DFT results

- Ca3MnCuO5 (space group Imm2): r²SCAN+rVV10 V/N 12.1 Å^3/atom
- B2Cl3I3 (space group Pm, no. 6), at a pressure of 1.5 GPa: HSE06+D3 V/N 30.5 Å^3/atom
- In2AlPSb2 (space group Cm, no. 8), at a pressure of 4 GPa: GGA-PBEsol V/N 27.5 Å^3/atom
- Pd3CuSn2 (space group P4/mmm): MACE-MPA-0 (machine-learned potential) V/N 17.0 Å^3/atom
- YLuCo2C2 (space group Fmmm): GGA-PBEsol V/N 14.2 Å^3/atom
- MoAlB4 (space group P6/mmm), -2.4% uniaxial strain along [1-100]: PET-OMat-S (machine-learned potential) V/N 8.5 Å^3/atom
- Li2SiSeS2 (space group Cc): SevenNet-l3i5 (machine-learned potential) V/N 21.4 Å^3/atom
- AgAlIn2 (space group Amm2, no. 38): r²SCAN+SOC V/N 21.9 Å^3/atom
- HgAl4As4Se (space group R3m, no. 160): GGA-PBEsol V/N 23.8 Å^3/atom
- Cu2CdSnTeS3 (space group Cm, no. 8): PET-OMat-S (machine-learned potential) V/N 23.8 Å^3/atom
- HfTaB2 (space group Amm2, no. 38): r²SCAN V/N 12.0 Å^3/atom
- AuPbBi (space group F-43m, no. 216): HSE V/N 28.5 Å^3/atom
- Y2CuAl (space group Fm-3m, no. 225): HISS V/N 23.0 Å^3/atom
- SnGeSi6 (space group Cm, no. 8): r²SCAN+rVV10 V/N 21.9 Å^3/atom
- Ba2MgS2BrCl (space group I4mm, no. 107): SevenNet-0 (machine-learned potential) V/N 29.9 Å^3/atom
- NbMoCN (space group R3m): GGA-PBEsol V/N 10.6 Å^3/atom